First-principles data

Hf2SnS2Se4 (P3m1)
functional: rev-vdW-DF2
heat of formation: -1.1 eV per atom

CaY3Au4Li4 (Cm)
functional: PBEsol
heat of formation: -0.5 eV per atom

Cs3BO3 (P63/m)
functional: LDA
heat of formation: -2.1 eV per atom

ordered Ta1.5Nb0.5Co (Fmm2)
functional: HSE06
heat of formation: 0.0 eV per atom